We ran BEEF-vdW on a neutral interstitial Cu atom (Cuᵢ) in V₂W₂S₅Te₃ (P3m1) (36-atom cell, μ_i = μ_i(pure element)) (remark: doubtful: it includes the strain energy of another functional's geometry) and found that its ΔE_f is -0.25 eV.
When a neutral N vacancy (VN) (site 1 of 5) in Ga₅InN₅Sb (P3m1) (36 atoms/cell) is calculated with r²SCAN, the near-Fermi-level density of states (DOS, window half-width ≈ 0.4 eV) is 0.088 states/eV per atom.
When a Ge dopant on a Ga site (GeGa) (site 1 of 3) in GaMn (R3̄m) (on 1 of 13 sublattice sites) is calculated with BEEF-vdW, the near-Fermi-level density of states (DOS, window half-width ≈ 0.4 eV) is 0.664 states/eV per atom, the DOS spin polarization near E_F is -6.02 %, the M_tot per cell is 31.39 μ_B and the largest atomic spin magnetic moment is 2.756 μ_B.
We ran HSE06 on a (100)-oriented surface of MoNbN (P4/nmm) (t_film = 12.3 Å) and found that its vacuum work function is 3.71 eV.